Within r²SCAN, Ca3LaO4 (C2/m) (remark: 64% if the elements aren't told apart) is found to have a Wulff area fraction of the main facet family of 42 %.
Within r²SCAN, Hf2VAl3 (R-3m) (remark: 57% if the elements aren't told apart) is found to have a Wulff area fraction of the main facet family of 33.9 %.
GaSc5S4 (I4/m, #87) was studied in r²SCAN (remark: 95% if the elements aren't told apart), where its Wulff area fraction of the main facet family equals 60 %.
Within r²SCAN, IrTi5 (Cmmm, #65) (remark: 48% if the elements aren't told apart) is found to have a Wulff area fraction of the main facet family of 37.2 %.
IrMo5V6 (Immm, #71) was studied in r²SCAN (remark: 60% if the elements aren't told apart), where its Wulff area fraction of the main facet family equals 34 %.
Within r²SCAN+rVV10, Y2Ag3Cd3 (R3m) (remark: 49% if the elements aren't told apart) is found to have a Wulff area fraction of the main facet family of 27 %.
Within r²SCAN, ReNb7 (I4/mmm, #139) (remark: 65% if the elements aren't told apart) is found to have a Wulff area fraction of the main facet family of 42 %.
GaV7 (I4/mmm, #139) (face: (0 0 1)) was studied in PBEsol (remark: 30% if the elements aren't told apart), where its Wulff area fraction of the main facet family equals 16 %.